First-principles data

## orthorhombic Ca2Si, electrons as charge carriers
HSE06 + spin-orbit coupling results
thermoelectric power (TEP) at 600 K with doping of 1e+18 per cubic centimetre: -495 μV K⁻¹
thermoelectric power (TEP) at 600 K with doping of 1e+19 per cubic centimetre: -306 μV K⁻¹
thermoelectric power (TEP) at 600 K with doping of 1e+20 per cubic centimetre: -164 μV K⁻¹
thermoelectric power (TEP) at 600 K with doping of 1e+21 per cubic centimetre: -72 μV K⁻¹

## triclinic P2S7 (P-1, no. 2), electrons as charge carriers
r2SCAN + spin-orbit coupling results
thermoelectric power (TEP) at 600 K with doping of 1e+18 per cubic centimetre: -664 μV K⁻¹
thermoelectric power (TEP) at 600 K with doping of 1e+19 per cubic centimetre: -466 μV K⁻¹
thermoelectric power (TEP) at 600 K with doping of 1e+20 per cubic centimetre: -272 μV K⁻¹
thermoelectric power (TEP) at 600 K with doping of 1e+21 per cubic centimetre: -112 μV K⁻¹

## hexagonal SnYZn (P63/mmc, no. 194), electrons as charge carriers
HSE06 + spin-orbit coupling results
thermoelectric power (TEP) at 600 K with doping of 1e+18 per cubic centimetre: -20 μV K⁻¹
thermoelectric power (TEP) at 600 K with doping of 1e+19 per cubic centimetre: -20 μV K⁻¹
thermoelectric power (TEP) at 600 K with doping of 1e+20 per cubic centimetre: -20 μV K⁻¹
thermoelectric power (TEP) at 600 K with doping of 1e+21 per cubic centimetre: -20 μV K⁻¹

## monoclinic NOP (Cc, no. 9), electrons as charge carriers
HSE06 + spin-orbit coupling results
thermoelectric power (TEP) at 600 K with doping of 1e+18 per cubic centimetre: -595 μV K⁻¹
thermoelectric power (TEP) at 600 K with doping of 1e+19 per cubic centimetre: -398 μV K⁻¹
thermoelectric power (TEP) at 600 K with doping of 1e+20 per cubic centimetre: -209 μV K⁻¹
thermoelectric power (TEP) at 600 K with doping of 1e+21 per cubic centimetre: -76 μV K⁻¹

## trigonal AgAsO6Te (P-31c, no. 163), positive charge carriers (holes)
HSE06 + spin-orbit coupling results
thermoelectric power (TEP) at 600 K with doping of 1e+18 per cubic centimetre: 809 μV K⁻¹
thermoelectric power (TEP) at 600 K with doping of 1e+19 per cubic centimetre: 611 μV K⁻¹
thermoelectric power (TEP) at 600 K with doping of 1e+20 per cubic centimetre: 412 μV K⁻¹
thermoelectric power (TEP) at 600 K with doping of 1e+21 per cubic centimetre: 212 μV K⁻¹

## gamma-O8P2Zn3, electrons as charge carriers
HSE06 + spin-orbit coupling results
thermoelectric power (TEP) at 600 K with doping of 1e+18 per cubic centimetre: -480 μV K⁻¹
thermoelectric power (TEP) at 600 K with doping of 1e+19 per cubic centimetre: -284 μV K⁻¹
thermoelectric power (TEP) at 600 K with doping of 1e+20 per cubic centimetre: -113 μV K⁻¹

## monoclinic O4Se4TiY4 (C2/m, no. 12), positive charge carriers (holes)
HSE06 + spin-orbit coupling results
thermoelectric power (TEP) at 600 K with doping of 1e+18 per cubic centimetre: 658 μV K⁻¹
thermoelectric power (TEP) at 600 K with doping of 1e+19 per cubic centimetre: 461 μV K⁻¹
thermoelectric power (TEP) at 600 K with doping of 1e+20 per cubic centimetre: 269 μV K⁻¹
thermoelectric power (TEP) at 600 K with doping of 1e+21 per cubic centimetre: 119 μV K⁻¹

## hexagonal As2Dy2Ni (P63/mmc, no. 194), positive charge carriers (holes)
HSE results
thermoelectric power (TEP) at 600 K with doping of 1e+18 per cubic centimetre: -20 μV K⁻¹
thermoelectric power (TEP) at 600 K with doping of 1e+19 per cubic centimetre: -20 μV K⁻¹
thermoelectric power (TEP) at 600 K with doping of 1e+20 per cubic centimetre: -18 μV K⁻¹
thermoelectric power (TEP) at 600 K with doping of 1e+21 per cubic centimetre: 2 μV K⁻¹

## monoclinic La2O7Ti2 (C2/m, no. 12), positive charge carriers (holes)
HSE06 + spin-orbit coupling results
thermoelectric power (TEP) at 600 K with doping of 1e+18 per cubic centimetre: 788 μV K⁻¹
thermoelectric power (TEP) at 600 K with doping of 1e+19 per cubic centimetre: 590 μV K⁻¹
thermoelectric power (TEP) at 600 K with doping of 1e+20 per cubic centimetre: 393 μV K⁻¹
thermoelectric power (TEP) at 600 K with doping of 1e+21 per cubic centimetre: 204 μV K⁻¹

## tetragonal Au2MgO4 (I41/a, no. 88), electrons as charge carriers
HSE06 + spin-orbit coupling results
thermoelectric power (TEP) at 600 K with doping of 1e+18 per cubic centimetre: -755 μV K⁻¹
thermoelectric power (TEP) at 600 K with doping of 1e+19 per cubic centimetre: -556 μV K⁻¹
thermoelectric power (TEP) at 600 K with doping of 1e+20 per cubic centimetre: -360 μV K⁻¹
thermoelectric power (TEP) at 600 K with doping of 1e+21 per cubic centimetre: -173 μV K⁻¹

## monoclinic CsF2HO6S2 (C2/c, no. 15), electrons as charge carriers
r2SCAN + spin-orbit coupling results
thermoelectric power (TEP) at 600 K with doping of 1e+18 per cubic centimetre: -512 μV K⁻¹
thermoelectric power (TEP) at 600 K with doping of 1e+19 per cubic centimetre: -316 μV K⁻¹
thermoelectric power (TEP) at 600 K with doping of 1e+20 per cubic centimetre: -137 μV K⁻¹

## BaSr2AsN (P4/mmm), electrons
r2SCAN + spin-orbit coupling results
remark: The undoped crystal's own electrons and holes change the coefficient by 10 μV/K or more up to 10¹⁸ per cm³ at 300 K, up to 10¹⁹ at 600 K and up to 10²⁰ at 900 K, and the second set's often at heavier doping and lower temperature too. Those values hang on the gap, and on giving electrons and holes the same relaxation time. r2SCAN usually makes a gap too narrow. HSE06 gives these bands a gap of 0.50 eV
thermoelectric power (TEP) at 600 K with doping of 1e+18 per cubic centimetre: -62 μV K⁻¹
thermoelectric power (TEP) at 600 K with doping of 1e+19 per cubic centimetre: -124 μV K⁻¹
thermoelectric power (TEP) at 600 K with doping of 1e+20 per cubic centimetre: -124 μV K⁻¹